formula & symmetry & method & mean interband ε2 from 800 to 2500 nm \\
\hline
tetragonal Hf$_{2}$Ru$_{5}$GaSi$_{2}$ & P4/mbm & DFT (r2SCAN) & 13 \\
Mg3PtAl3Sn2 & P-62m & DFT (r2SCAN) & 15 \\
orthorhombic ScHf$_{2}$Ag & Pmma & DFT (r2SCAN) & 39 \\
trigonal MgCu$_{2}$In$_{2}$ & P$\bar{3}$m1 & DFT (r2SCAN) & 12 \\
monoclinic Sc$_{6}$GeP$_{2}$Te$_{3}$ & C2/m & DFT (r2SCAN) & 5.6 \\
tetragonal Y$_{2}$MgIn$_{2}$ & P4/mbm & DFT (r2SCAN) & 29 \\
tetragonal Y$_{2}$IrAgC & P4/mmm & DFT (r2SCAN) & 23 \\
tetragonal HfPt$_{5}$Zn$_{2}$ & I4/mmm & DFT (r2SCAN) & 25 \\
orthorhombic Zr$_{2}$Co & Cmcm & DFT (r2SCAN) & 38 \\
LaPdSn2 & P21/m & DFT (r2SCAN) & 22 \\
MgRuP & P-62m & DFT (r2SCAN) & 20 \\
tetragonal CaAu$_{9}$Al$_{2}$ & I4$_{1}$/amd & DFT (r2SCAN) & 58 \\
Ba2AlBi2 & Ibam & r2SCAN+rVV10 & 8.5 \\
monoclinic InSb$_{2}$Se & P2$_{1}$/m & r2SCAN+rVV10 & 21 \\
hexagonal Y$_{5}$CuPb$_{3}$ & P6$_{3}$/mcm & DFT (r2SCAN) & 23 \\
tetragonal CaRhGaGe$_{2}$ & I$\bar{4}$m2 & DFT (r2SCAN) & 28 \\
orthorhombic TaFeNiRu & Pmmm & DFT (r2SCAN) & 30 \\
orthorhombic TiCuAl & Cmcm & DFT (r2SCAN) & 30 \\
orthorhombic Sc$_{2}$Pd$_{3}$Si$_{4}$ & Cmce & DFT (r2SCAN) & 35 \\
MgRhGe2 & Cmcm & DFT (r2SCAN) & 29 \\
tetragonal ScAgAs$_{2}$ & P4/nmm & DFT (r2SCAN) & 20 \\
V3WCr2 & P4/mmm & DFT (r2SCAN) & 30 \\
orthorhombic La$_{3}$Si$_{4}$ & Cmcm & DFT (r2SCAN) & 30 \\
tetragonal BaIr$_{2}$In$_{2}$ & I4/mmm & DFT (r2SCAN) & 22 \\